Computed values

r²SCAN, of the electrons alone, at long wavelengths predicts that Ba2BiVO6 (Cmc21) has a refractive index of 1.900 and a birefringence of 0.171.